| Compound | Symmetry | System | Theory | Remark | Result |
|---|---|---|---|---|---|
| SrPdO3 | P63/mmc | on the lattice of SrNiO3 | M11 | - | calculated band gap 8.3 eV |
| TaPd6Al | P4/mmm | +2% uniaxial strain along [001], other dimensions held | HSE | - | DOS within ~0.2 eV of E_F 0.106 states/eV per atom |
| Lu3NiGa2Zn3 | P-62m | - | GGA-PBEsol | - | heat of formation -0.5 eV/atom |
| Zr2TiPtSe8 | P2/m | at 1 GPa | r2SCAN+D3(BJ) | - | length of lattice vector a 6.250 Å; lattice parameter b 3.696 Å; length of lattice vector c 11.91 Å; mass density 6.382 g/cm3; mean NN distance 2.574 Å; min. Zr–1NN distance 2.637 Å |
| Pt2Ag3 | I4/mmm | - | LDA | - | DOS within ~0.2 eV of E_F 0.503 states/eV per atom |
| NaBaCdSb | P4/nmm | - | HSE | - | V/N 34 Å³/atom |
| CrBi4Te7 | C2/m | - | MS-B86bl | - | DOS within ~0.4 eV of E_F 0.251 states/eV per atom; spin polarization P close to the Fermi level 56.80 %; largest local magnetic moment (spin contribution) 3.652 Bohr magnetons |
| W4IrPt3 | Fmm2 | - | PET-OMat-S (machine-learned potential) | - | incompressibility 292 GPa |
| Ti3MoC3N | R3m | -0.75% biaxial strain in the (10-10) plane | GGA-PBEsol | - | V/N 10 Å³/atom |
| Ni2AgCu2 | I4mm | - | SCAN+rVV10 | doubtful: it includes the strain energy of another functional's geometry | heat of formation 0.1 eV/atom |
| Co3Si | Cmcm | - | GGA-PBEsol | - | polycrystalline longitudinal elastic wave velocity v_l 7.174 km/s; transverse sound velocity v_t of the polycrystalline aggregate 3.972 km/s; Debye temperature Θ_D from the average sound velocity 604.8 K |
| HfAuZn4 | P6/mmm | - | HSE12 | - | calculated band gap 0.0 eV |